Calculated properties

Calculations on the recoil ejection of MoCl from the surface of clean Mo(100) surface after addition of 1.3 Cl/nm² (whole MoCl group kicked away from the surface along its normal, ligands shared with neighbours included, 9 Mo-Mo and 1 Cl-Mo surface bonds, Mo 2.11 Å below the topmost atom, 0.79 nm² slab cell at 0 K, single trajectory, 8.232 eV recoil) with r2SCAN molecular dynamics yield a Δz of MoCl at 15.9 fs of 0.53 angstrom, a Δz of MoCl at 33.59 fs of 1.06 angstrom, a Δz of MoCl at 53.54 fs of 1.56 angstrom, a Δz of MoCl at 76.5 fs of 2.07 angstrom, a Δz of MoCl at 101.5 fs of 2.53 angstrom and a Δz of MoCl at 131 fs of 3.00 angstrom.